First-principles data

Calculations on AlGaCa2O5 (Ima2) with r²SCAN shifted to the HSE06 gap yield a refractive index at long wavelengths of 1.80, an electronic permittivity of 3.24, a refractive index at 589 nm of 1.82, a birefringence at long wavelengths of 0.050, a birefringence at 589 nm of 0.053 and a Abbe number of 49.
With r²SCAN+rVV10 shifted to the HSE06 gap, we obtain for HgAg2SiTe2Se2 (Fmm2) a calculated onset above band gap of 0.32 eV, an onset of direct absorption at 10 per μm of 1.88 eV, a direct absorption at 589 nm of 14 per μm and an efficiency of an ideal solar cell 0.5 μm thick by direct absorption of 16.7 %.